Computed values

[vdW-DF-C09] tetragonal Rb₅Hg₁₉ [I4/m]: density of states within about 0.4 eV of the Fermi energy = 0.334 states/eV per atom
[DFT (LDA)] tetragonal Ag₃In [I4/mmm] (remark: doubtful: the k-mesh, or the interpolation on it, may be too coarse): density of states within about 0.4 eV of the Fermi energy = 0.303 states/eV per atom
[DFT-HSE06] monoclinic AgCuAu₂Sn₂ [C2/m], Ag-site In (In_Ag), 1 of 6 replaced: density of states within about 0.4 eV of the Fermi energy = 0.279 states/eV per atom
[DFT-r2SCAN] 1T'-TaTe2 [C2/m] (remark: doubtful: a reported test of magnetic order or of stability may not show what is said of it): density of states within about 0.4 eV of the Fermi energy = 0.375 states/eV per atom